Task: estimate the r2SCAN+rVV10 result for the removal of one surface atom as SiCl2(g) on Si(100)-(2×1) passivated with one H per dimer atom (two per dimer) at an adsorbed HCl coverage of 2.5 per nm² (1.18 nm² cell) (remark: not checked against measurements; a rebuilt layer, which a real surface needn't reach; an upper bound).
Answer: removal energy (at the easiest site found, with any ligands taken from the surface) 2.09 eV

Q: What does r2SCAN+rVV10 give for the removal of one surface atom as GeO(g) on O-adsorbed Ge(100) (θ = 9.4 O/nm², clean starting surface: p(2×2), buckled dimers) (1.28 nm² cell) (remark: not checked against measurements; a rebuilt layer, which a real surface needn't reach; an upper bound)?
A: The removal energy (at the easiest site found, with any ligands taken from the surface) is 3.40 eV.